Computed values

When TeSe₂ [R-3m] is calculated with r2SCAN+rVV10, the crystallographic density D_x is 5.63 g/cc, the formation energy ΔE_cp relative to the most competing phases is 17 meV/atom and the cohesive energy E_c is 2.62 eV per atom.

When In₃Se₄ [R-3m] is calculated with r2SCAN+rVV10, the crystallographic density D_x is 6.20 g/cc, the formation energy ΔE_cp relative to the most competing phases is 12 meV/atom, the cohesive energy E_c is 3.32 eV per atom and the Fermi-level density of states is 0.14 per eV per atom.